Simulation summary

DFT (LDA) predicts that ordered Ba0.5Ca0.5LiZn [P-3m1] has a formation enthalpy of -0.07 eV per atom.
DFT (r2SCAN) gives CaGaAlSe2S2 [P21] (-1.6% biaxial strain in the (010) plane) a perpendicular strain ε⊥ along the (010) normal of 0.857 %.
hybrid DFT (HSE06) predicts that In6GaSbAs6 [R3m] (remark: doubtful: the gap is so narrow that the bands may be inverted) has a hole effective mass (harmonic mean over directions) of 0.066 m₀.
AFQMC gives RbCaH2F [P4/mmm] an energy of cohesion of 3.203 eV per atom.
hybrid DFT (HSE06) predicts that ordered Mg0.2Cd0.8Te [I-4m2] has a computed E_gap of 1.80 eV.
DFT (r2SCAN) gives Ti2MnRu [Fm-3m] (remark: doubtful) a density of 7.456 g cm⁻³, an average nearest-neighbour interatomic distance of 2.631 Å, a unit cell dimension a of 6.076 Å and an average distance from the Ti site to its 8 nearest neighbors of 2.631 Å.
r2SCAN+rVV10 gives Sn2TaS3Te3 [P3m1] a formation enthalpy of -0.42 eV per atom.
DFT (PBEsol) gives LiTiPtGa [F-43m] a static dielectric constant of 28.3.
DFT (r2SCAN) gives CrB-type ScSi [Cmcm] (at 7.5 GPa) (remark: without LO-TO splitting) a highest phonon wavenumber at q = 0 (without LO–TO splitting) of 434 cm^-1.
DFT (r2SCAN) predicts that Hf2CuGe [P4/mmm] has a frequency of the lowest Γ-point optical mode (negative values denote imaginary frequencies) of 83.56 cm^-1.
rVV10 predicts that Sn3SSe3Te2 [P3m1] has a frequency of the lowest Γ-point optical mode (negative values denote imaginary frequencies) of 18.89 cm^-1.
AM05 predicts that L21 TaNi2Al ((001)-plane biaxial strain: +1%) (remark: without LO-TO splitting) has a highest phonon wavenumber at q = 0 (without LO–TO splitting) of 316 cm^-1.
DFT (PBEsol) predicts that ScZrMn4 [F-43m] has a frequency of the lowest Γ-point optical mode (negative values denote imaginary frequencies) of 146.0 cm^-1.
DFT (r2SCAN) gives δ-AuSn [P63/mmc] (+1% uniaxial strain along [11-20]) (remark: doubtful: the k-mesh, or the interpolation on it, may be too coarse) a frequency of the lowest Γ-point optical mode (negative values denote imaginary frequencies) of 48.34 cm^-1, a total EPC strength λ of 0.544 and an electron mean free path λ (300 K) of 9.709 nm.
DFT (r2SCAN) gives TaIr [Pnma] a unit cell dimension a of 5.295 Å, a unit-cell edge length b of 4.463 Å, a lattice parameter c of 5.495 Å, a density of 19.09 g cm⁻³ and an average nearest-neighbour interatomic distance of 2.653 Å.
hybrid DFT (HSE06) predicts that ZrPd8 [I4/mmm] has a near-Fermi-level density of states (DOS, window half-width ≈ 0.4 eV) of 0.612 states/eV per atom.
DFT (LDA) predicts that ScZn3GaO6 [R3m] has a volume of 11.1 A^3/atom.
DFT (r2SCAN) gives Cd4Te3O [P-43m] a density of 5.999 g cm⁻³, an average nearest-neighbour interatomic distance of 2.479 Å, a unit cell dimension a of 6.170 Å, a mean Te–neighbor distance (4 nearest neighbors) of 2.832 Å and a mean O–neighbor distance (4 nearest neighbors) of 2.268 Å.
DFT (r2SCAN) gives Al2Se3 [Cc] ((001)-plane biaxial strain: -2%) a longest Al–X distance (X = first-shell neighbor) of 2.451 Å and a perpendicular strain ε⊥ along the (001) normal of 0.713 %.
r2SCAN+SOC predicts that LaInSi2 [P-3m1] (-3% biaxial strain in the (11-20) plane) has a near-Fermi-level density of states (DOS, window half-width ≈ 0.2 eV) of 0.297 states/eV per atom, a strain energy of 16.69 meV atom⁻¹ and a mean in-plane normal stress in the tension-positive convention of -3.737 GPa.
HSE06+D3(BJ) gives BSe [R-3m] a computed lowest direct band-gap energy E_dir of 3.921 eV.
LAK gives YAuS2 [R-3m] a computed lowest direct band-gap energy E_dir of 3.049 eV.
SevenNet-l3i5 (machine-learned potential) predicts that Mg2ZrZn6 [P6/mmm] has a volume of 17.1 A^3/atom.
MACE-MPA-0 (machine-learned potential) predicts that CoGa2 [P4/mmm] has a volume of 14.8 A^3/atom.